Q: What does r2SCAN meta-GGA give for Mg at the Σ19 (331) symmetric tilt boundary about the [1-10] axis in fcc Al (one solute atom per 0.87 nm²) (remark: this method missed its lab check)?
A: The solute binding energy at the most stable site relative to a substitutional site in bulk Al, negative if bound is -0.26 eV.